formula, symmetry, theory, largest spin moment on one atom [μB]
Co5Fe7MnNi, "P4mm, No. 99", PBEsol, 2.714